Calculated properties

Within DD-RSH-CAM, a Rh substitutional on Y in YAG (YAG) is found to have an emission width at 300 K (electron capture at charge 0) of 0.83 eV. the heterogeneous reaction Ni(PF3)4(gas) + 2 SiH2I2(gas) → NiSi(solid) + SiI4(gas) + 4 PF3(gas) + 2 H2(gas) was studied in CCSD(T) with measured sublimation enthalpies and rev-vdW-DF2's formation energy of the solid, where its reaction enthalpy at 298 K equals 0.60 eV. An O atom (neighbours Ga at 1.87 Å (which has 4 O), Zn at 2.13 Å (5 O), Ga at 2.19 Å (5 O), In at 2.26 Å (6 O); 2.6 Å from the defect) at an O vacancy (charge +2; the missing O was bonded to 1 In and 2 Ga; nearest metals In at 2.2 Å, Ga at 2.4 Å, Ga at 2.8 Å, Ga at 2.9 Å and Zn at 3.0 Å) in In-Ga-Zn oxide (amorphous, 1:3:2 metal atomic ratio) (1 eV broadening, energy scale calibrated to ZnO's measured peak) was studied in LAK with a full core hole on r2SCAN geometries (remark: not checked against measurements; a learned potential made the glass), where its peak cross-section of the O K-edge absorption (1st of 4 peaks) equals 1.22 Mb, its peak cross-section of the O K-edge absorption (2nd of 4 peaks) equals 0.52 Mb, its peak cross-section of the O K-edge absorption (3rd of 4 peaks) equals 0.73 Mb and its peak cross-section of the O K-edge absorption (4th of 4 peaks) equals 0.64 Mb. A N substitutional on O paired with an Al substitutional on La in hexagonal lanthanum oxide (space group P-3m1) (charge +4, at a 4-fold site of O, C1 symmetry, local vibrational mode: the 2nd highest of 6, an asymmetric O-N-O stretch) was studied in r2SCAN meta-GGA, where its share of the mode's kinetic energy (on the defect's N) equals 0.62, its share of the mode's kinetic energy (on an O 1.37 Å from the defect's N) equals 0.21, its share of the mode's kinetic energy (on an O 1.34 Å from the defect's N) equals 0.15 and its angle of the motion from the c axis (for the defect's N) equals 47 degrees. Within PBEsol on r2SCAN geometries, a Sn substitutional on Si in niobium disilicide (space group P6222) (rich limits set by the pure elements or spontaneous vacancies, ignoring other compounds) (remark: not checked against measurements) is found to have a solution energy (Nb-rich, Sn from bulk Sn) of 0.59 eV and a solution energy (Si-rich, Sn from bulk Sn) of 1.57 eV. Within HSE06-D3(BJ)//r2SCAN+rVV10, the reaction MgCl2(THF)* + THF(g) → MgCl2(THF)2* at a top Mg atom (originally bonded to 5 O) on bare MgO(100) surface (1.41 nm² cell) (remark: not checked against measurements; a state may be metastable) is found to have a reaction energy of the ligand's uptake of -0.27 eV. the bond-breaking step that turns adsorbed CH3CH(CH3)NCHCNC(CH3)CH3 into adsorbed CH3CH(CH2)NCHCNC(CH3)CH3 plus hydrogen adatom on Co/Si-terminated CoSi2(110) was studied in r2SCAN+rVV10//rev-vdW-DF2 (remark: not checked against measurements), where its reaction energy (each species adsorbed separately) equals 0.03 eV. a bilayer of CdI2-prototype ZnCl2 with antiparallel layers sliding from the AbC AcB to the AbC BaC stacking (sites lettered from the bottom, anions in capitals) was studied in r2SCAN+rVV10 (remark: not checked against measurements; rough, as the fitted sliding curve is poor), where its energy of a shear domain wall (Frenkel-Kontorova model) equals 0.401 eV/nm, its energy of a tensile domain wall (Frenkel-Kontorova model) equals 0.712 eV/nm and its width of a tensile domain wall (Frenkel-Kontorova model) equals 5.77 nm. An interstitial Ta atom in stibnite antimony trisulfide (space group Pnma) was studied in r2SCAN+rVV10 with HSE06 band edges (remark: a lower state may be missing; unreliable, as a larger cell changes the relaxation energy greatly), where its relaxation energy (hole capture at charge +3) equals 0.82 eV. Within HSE06 hybrid DFT, a Ti substitutional on Hf paired with a La substitutional on Zr in HZO (space group Pc) (an ordered alloy, in its lowest form at each charge) (remark: not checked against measurements) is found to have a change in formation energy at a hydrostatic volume change of -1.5% (charge -1, Fermi level at the valence band top) of 200 meV, a change in formation energy at a hydrostatic volume change of +1.5% (charge -1, Fermi level at the valence band top) of -204 meV, a change in formation energy at -2% biaxial strain in the (001) plane (charge -1, Fermi level at the valence band top) of 311 meV, a change in formation energy at +2% biaxial strain in the (001) plane (charge -1, Fermi level at the valence band top) of -399 meV, a change in formation energy at -1% strain under uniaxial stress along [100] (charge -1, Fermi level at the valence band top) of 29 meV and a change in formation energy at +1% strain under uniaxial stress along [100] (charge -1, Fermi level at the valence band top) of -39 meV. Within HSE06 hybrid DFT, an interstitial Cu atom paired with a La substitutional on Al in α-alumina (charge +3, spin 1, about C1 symmetry, nucleus: O with 1 Cu at 1.91 Å and 4 Al at 1.95 to 2.11 Å, 1.91 Å from the atom with the most spin) is found to have an isotropic ¹⁷O hyperfine coupling a of -19.0 MHz, an axial ¹⁷O hyperfine coupling b (A∥ = a + 2b) of -15.7 MHz, a quadrupole coupling eQVzz/h of ¹⁷O of -3.71 MHz, a field-gradient asymmetry η of 0.81, a net spin on the atom (in its Voronoi cell) of 0.167 electrons and a net s spin on the atom (in its PAW sphere) of 0.006 electrons. The reaction Si-O-H* + Ti(OMe)4 → Si-O-Ti(OMe)3* + MeOH (next cycle's ligand exchange; following O-H* + SiCl4 → O-SiCl3* + HCl and then O-SiCl3* + H2O → O-SiCl2(OH)* + HCl and then O-SiCl2(OH)* + H2O → O-SiCl(OH)2* + HCl and then O-SiCl(OH)2* + H2O → O-Si(OH)3* + HCl; the grafted Si is bonded to one O of the surface) on α-cristobalite SiO2(101) surface with 4.9 single silanol groups/nm² (1.63 nm² cell) was studied in transition-state theory on r2SCAN+rVV10 (remark: this method missed its lab check on barriers; the products lie above the transition state), where its log10 of the rate constant of crossing the barrier in s⁻¹ (from the adsorbed state, 100 °C) equals 10.3, its log10 of the rate constant of crossing the barrier in s⁻¹ (from the adsorbed state, 200 °C) equals 10.9, its log10 of the rate constant of crossing the barrier in s⁻¹ (from the adsorbed state, 300 °C) equals 11.2 and its log10 of the rate constant of crossing the barrier in s⁻¹ (from the adsorbed state, 400 °C) equals 11.5. Within rev-vdW-DF2, solid Mg(C7H19Si2)2(C4H10O) (C7H19Si2 has SMILES C[Si](C)(C)[CH-][Si](C)(C)C, C4H10O has SMILES CCOCC) (molecular crystal, space group C2221, 2 formula units per primitive cell) (remark: this method missed its lab check on differences between like compounds; this functional's sublimation energies depend on the pseudopotentials) is found to have a static sublimation energy (no vibrations) of 155.9 kJ/mol, a sublimation enthalpy at 298 K (estimated as the static energy minus 2RT) of 150.9 kJ/mol, an energy to separate the crystal into unrelaxed molecules of 158.9 kJ/mol and an energy change of a free molecule on relaxing from its shape in the crystal of -3.0 kJ/mol. the reaction CHOH* → COH* + H* on Al-terminated NiAl(100) was studied in harmonic transition-state theory on r2SCAN+rVV10//rev-vdW-DF2 (remark: the same calculation in rev-vdW-DF2 missed its lab check on barriers), where its log10 of the forward rate constant in s⁻¹ (200 °C) equals -0.7, its log10 of the forward rate constant in s⁻¹ (300 °C) equals 1.8, its log10 of the forward rate constant in s⁻¹ (400 °C) equals 3.6 and its log10 of the backward rate constant in s⁻¹ (300 °C, per site at unit coverages) equals 3.5. Within HSE06 on r2SCAN geometries, an O atom (bonded to 2 In and 1 Ga; 2.39 Å from the defect) at interstitial H (charge -1; as H on metal; nearest metals In at 1.8 Å, Ga at 1.9 Å, Ga at 2.3 Å, In at 2.6 Å and Ga at 3.7 Å) in amorphous In-Ga-Zn oxide (In:Ga:Zn = 3:2:1) (remark: such values missed their lab check; a learned potential made the glass; usually not the lowest form at this charge; includes a lasting rearrangement of the glass) is found to have a quadrupole coupling C_Q of ¹⁷O of 4.47 MHz. Within PBEsol on HSE06 geometries, a Ta substitutional on Hf paired with a Mg substitutional on Hf in polar orthorhombic hafnium oxide (space group Pca21) (charge 0, spin 1/2, about C1 symmetry, nucleus: O with 3 Hf at 2.01 to 2.22 Å, 2.58 Å from the atom with the most spin) (remark: this charge is never the stable one; the electron may be partly the host's own) is found to have an isotropic ¹⁷O hyperfine coupling a of -8.98 MHz, an axial ¹⁷O hyperfine coupling b (A∥ = a + 2b) of -17.2 MHz, a quadrupole coupling eQVzz/h of ¹⁷O of 1.76 MHz and a net spin on the atom (in its Voronoi cell) of 0.108 electrons. An N atom (bonded to 2 Si at 1.72 to 1.77 Å and 1 Ga at 1.97 Å; 0.0 Å from the defect's centre; 1.3 Å into the amorphous Si3N4 from the interface at the Ga face (0001) of GaN) at an N dangling bond (backed by two Si and one Ga) (charge -1; 1.3 Å into the amorphous Si3N4 from the interface at the Ga face (0001) of GaN) in a stack of Si3N4 on the polar planes of GaN was studied in HSE06 hybrid DFT (remark: one small model of the interface), where its intrinsic-atomic-orbital (IAO) charge of N (ground state) equals -1.02 e. The reaction Sb(CH3)3(g) → Sb(CH3)2* + CH3* (dissociative adsorption) at two atoms of one trimer (bare As and bare As) on clean (2×2)-reconstructed InAs(111)B surface (1.92 nm² cell) was studied in RPBE//r2SCAN+rVV10 (remark: r2SCAN+rVV10 missed its lab check on barriers; other bonds change too), where its reverse barrier equals 1.59 eV. the first-order saddle point along the gas-phase oxidative-addition pathway from RhCl3 + H2S to RhH(SH)Cl3 (singlet path) was studied in ωB97X-D3(BJ), where its magnitude of the imaginary frequency equals 114 cm-1, its Cl-S distance (shorter additional bond between the two reactants) equals 3.83 Å, its Cl-S Mayer bond order (shorter additional bond between the two reactants) equals 0.14, its Cl-S distance (longer additional bond between the two reactants) equals 4.07 Å, its Cl-S Mayer bond order (longer additional bond between the two reactants) equals 0.15 and its total Hirshfeld charge on the first reactant's atoms equals -0.15 e. Vacancy-mediated Ag diffusion in AlTa2C (space group P63/mmc) (on Al's site, paired with a vacancy of Al) was studied in RPBE on r2SCAN geometries (remark: the same calculation in r2SCAN missed its lab check; diffusion in real samples may be far faster), where its activation energy of diffusion with equilibrium vacancies (against bulk Al) equals 3.45 eV. An ordered monolayer of the sulfonic acid C12H26O3S (R-SO3H → RSO3* + H*, R = dodecyl, H* on a surface anion) on bare tetragonal SrTiO3(001), TiO2-ended (2.2 molecules per nm², 2 per cell) was studied in r2SCAN+rVV10 on rev-vdW-DF2 geometries (remark: this kind of calculation missed its lab check; such changes were mostly too negative), where its change in work function on coating (the step in the vacuum level, with no band bending) equals 0.57 eV. Vacancy-mediated Mn diffusion in Al3Ni2 (space group P-3m1) (on Al's site, paired with a vacancy of Al) was studied in r2SCAN meta-GGA (remark: not checked against measurements), where its solute-vacancy binding energy (positive if they attract) equals 0.00 eV. Within CCSD(T)//ωB97X-D3(BJ), the gas-phase reaction Ti(allyl)Cl3 + e⁻ → TiCl3 + CH2=CHCH2⁻ (remark: not checked against measurements; some of this molecule's thresholds have a large triples correction) is found to have a thermochemical threshold energy at 0 K of 1.56 eV. As diffusion along the Σ11 (113)[1-10] symmetric tilt grain boundary in fcc Ir was studied in r2SCAN meta-GGA (remark: this method missed its lab check), where its energy of the substitutional As above the most stable state of As there equals 0.00 eV and its energy of the pair of substitutional As and a vacancy on Ir sites above the most stable state of As there equals 0.67 eV. the reaction Ru(acac)3* → Ru(acac)2* + acac* on Al-terminated RuAl(100) precovered with 1.9 CH3CH(CH2)CH3 per nm² (1.61 nm² cell, acac: acetylacetonate) was studied in harmonic transition-state theory on rev-vdW-DF2 (remark: this method missed its lab check on clean surfaces' barriers; a lower path may have been missed; no saddle, and the path may rise further; may be too fast, as any rise to the separated fragments isn't counted), where its log10 of the forward rate constant in s⁻¹ (200 °C) equals 4.2, its log10 of the forward rate constant in s⁻¹ (300 °C) equals 5.9 and its log10 of the forward rate constant in s⁻¹ (400 °C) equals 7.0. The band of the umbrella of CH3 bonded to N (6 modes per cell) at the reacting site after the step N-H* + Hf(NMe2)4 → N-Hf(NMe2)3* + HNMe2 on amorphous Si3N4 with 4.3 NH2 and 4.3 NH per nm² (1.2 nm² cell) was studied in DFT (PBEsol) (remark: not checked against measurements; one small patch, and a learned potential made the glass; the product may have lower forms), where its infrared intensity (per cell, field normal to the surface) equals 4.3 km/mol. A surface O atom (bonded to H and Zn, and to Zn of the adsorbate; 0.7 Å above the adsorbate-free surface's top heavy atom) beside the adsorbed product of the step O-ZnEt* + OH → O-Zn(OH)* + Et (earlier: ZnEt2 binds at O-H and loses Et as C2H6) on hydroxylated wurtzite ZnO(0001) (5.6 bridging OH/nm²) (coverage 0.92 per nm²) was studied in r2SCAN ΔSCF on r2SCAN+rVV10 geometries (remark: its lab check passed, but had no case like this; the slab has an unscreened polarization field; the slab's own field lowers the top's lines by roughly 0.2 eV against the substrate's; the product may have lower forms), where its core-level O 1s binding energy (from the vacuum level of the adsorbate-free surface, calibrated to one measured line) equals 535.21 eV, its core-level O 1s binding-energy shift (relative to the substrate's own line) equals 1.93 eV and its initial-state part of the O 1s shift (relative to the substrate's own line) equals 0.76 eV. The band of the Hf-O stretch of O bonded to Hf and Zr (one mode per cell) at the reacting site before the step O-HfCl3* + H2O → O-HfCl2(OH)* + HCl (earlier: HfCl4 binds at O-H and loses Cl as HCl) on OH-terminated monoclinic ZrO2(-111) (4.5 bridging OH nm⁻²) (1.3 nm² cell) was studied in rev-vdW-DF2, where its mean length of the stretching bonds equals 1.903 Å. CO2* → CO* + O* on a CoAl(110) slab (Al/Co-terminated) with a preadsorbed CO coverage of 6.6 nm⁻² (0.91 nm² cell) was studied in r2SCAN+rVV10//rev-vdW-DF2 (remark: the same calculation in rev-vdW-DF2 missed its lab check on clean surfaces' barriers; the layer rearranges into a higher form than its reference, and a lower one may exist; any barrier to entering the layer is left out; the slab's lower magnetic state isn't used), where its energy of the transition state relative to the gas-phase reactant equals -0.65 eV. A C atom (in CH3; bonded to 3 H, and to O of the surface) of reacted GaMe3 (split into C2H6Ga (on O) and CH3O (with O from the slab, with no bond to the surface)) on bare Cu2O(111) surface (coverage 0.81 per nm²) was studied in r2SCAN ΔSCF on r2SCAN+rVV10 geometries (remark: not checked against measurements; another termination may be more stable; the surface is metastable, as it has a lower form; includes a rearrangement of the slab; other products may be lower), where its initial-state part of the C 1s shift (relative to C bonded to 3 H and Ga in gaseous GaMe3) equals 2.57 eV. A Ge substitutional on Al paired with a Ge substitutional on Al in aluminum nitride (charge +1, spin 1/2, about Cs symmetry, nucleus: Al with 4 N at 1.87 to 1.89 Å, 3.17 Å from the atom with the most spin, mean of 2 alike) was studied in HSE06 hybrid DFT (remark: this charge is never the stable one), where its quadrupole coupling eQVzz/h of ²⁷Al equals -2.54 MHz, its field-gradient asymmetry η equals 0.43, its net spin on the atom (in its Voronoi cell) equals 0.004 electrons, its net s spin on the atom (in its PAW sphere) equals -0.001 electrons and its net p spin on the atom (in its PAW sphere) equals -0.001 electrons. Within PBE0-D3(BJ)//ωB97X-D3(BJ), the reactant-side complex (gas-phase ligand exchange, Nb(CH3)3Cl2 + Zn(C2H5)2 → Nb(C2H5)(CH3)2Cl2 + Zn(C2H5)(CH3)) (singlet) (remark: not checked against measurements) is found to have an enthalpy at 298 K relative to the separated reactants of -20.5 kJ/mol.